Calculated properties

Task: estimate the PBEsol result for SrCaNI (space group P63mc).
Answer: static dielectric constant 15.4

Task: estimate the r2SCAN+D3(BJ) result for tetragonal Sr2GeSiN4 (space group I-4).
Answer: static dielectric constant 13.7

Q: What does r2SCAN give for MgV2O6 (space group C2/m) (+1.6% biaxial strain in the (001) plane) (remark: doubtful: this method may have relaxed the cell to another structure than the given one)?
A: The static dielectric constant is 11.8.

Task: estimate the r2SCAN result for orthorhombic Zn3MgSSe3 (space group Pmm2).
Answer: static dielectric constant 8.6

Task: estimate the r2SCAN result for tetragonal SrLiNaSiO4 (space group I-4) (biaxially strained by -1% in the (001) plane).
Answer: static dielectric constant 9.1

Task: estimate the r2SCAN result for orthorhombic Hf2ZnCaO6 (space group Imm2).
Answer: static dielectric constant 30.9

Task: estimate the r2SCAN result for hexagonal YFrO2 (space group P63/mmc).
Answer: static dielectric constant 18.3

Task: estimate the r2SCAN+D3(BJ)-ATM result for tetragonal ScBa2O3Cl (space group P4/nmm).
Answer: static dielectric constant 15.7

Task: estimate the r2SCAN result for cubic calcium hexafluorozirconate (biaxially strained by +2.4% in the (001) plane).
Answer: static dielectric constant 5.7

Q: What does PBEsol give for monoclinic Zn2CaCs2Se3S (space group Cm)?
A: The static dielectric constant is 10.5.

Q: What does PBEsol give for K2NiF4-type dicalcium silicate (ε_[110] = +2.4%, uniaxial)?
A: The static dielectric constant is 17.9.

Task: estimate the PBEsol result for rhombohedral Na2SiTeO6 (space group R3).
Answer: static dielectric constant 7.9

Task: estimate the PBEsol result for tetragonal Na2WO4 (sodium tungstate) (space group I-42m).
Answer: static dielectric constant 4.1
Experiment gives Na2WO4 (Fd-3m) a static permittivity of 5.8 (ceramic, microwave frequency, cold sintered, >92% dense).

Q: What does PBEsol give for hexagonal AlNaAsH (space group P63mc) (at p = 6 GPa)?
A: The static dielectric constant is 9.8.

Q: What does PBEsol give for tetragonal LiO (lithium peroxide) (space group P42/mnm) (at p = 6 GPa)?
A: The static dielectric constant is 7.1.

Task: estimate the PBEsol result for tetragonal Sr2Ca2SbBiO (space group I4mm) (ε_[001] = +2%, uniaxial) (remark: doubtful: two programs disagree under PBEsol).
Answer: static dielectric constant 23.0